First-principles data

| crystal | space group | system | theory | remark | result |
|---|---|---|---|---|---|
| Cu2BeGeTe4 | I-4, #82 | - | r2SCAN+rVV10 | without LO-TO splitting | highest zone-center phonon frequency 446 cm⁻¹ |
| Li3NbO4 | P2/c | at 300 K | DFT (r2SCAN) | - | frequency below which heat is carried in 100 nm grains (50%) 83 cm-1; frequency below which heat is carried in 100 nm grains (90%) 395 cm-1 |
| ZnGa2TeSe3 | P1, #1 | - | r2SCAN with spin–orbit coupling | - | undoped conductivity over relaxation time (best conducting, 900 K) 0.00025 ×10¹⁸ per Ω m s; undoped conductivity over relaxation time (second, 900 K) 0.00013 ×10¹⁸ per Ω m s; undoped conductivity over relaxation time (third, 900 K) 0.00012 ×10¹⁸ per Ω m s |
| Zn2TiO4 | P4322 | - | DFT (r2SCAN) | - | mean linear thermal expansion (1000 K) 10.6 ppm/K; mean linear thermal expansion (1300 K) 10.7 ppm/K |